{"formula": "the aqueous oxidation of the Si-Ge bond of SiH2(GeH3)-GeH3 (a cluster model of SiGe) by H2O2 with H3O⁺", "case": "3 further explicit waters, etchant at 1 mol/L, its parts already together, one-step oxidation", "xc": "ωB97M-V/SMD//B3LYP-D4", "remark": "this method missed its lab check", "Gibbs energy of the reactant complex relative to the separated reactants (25 °C) [kJ/mol]": 21.2, "Gibbs energy of the transition state relative to the separated reactants (Si-O forms, Ge-O forms, Si-Ge breaks, O-O breaks and 2 H transfers, 25 °C) [kJ/mol]": 131.4, "Gibbs energy of the product complex relative to the separated reactants (25 °C) [kJ/mol]": -411.5}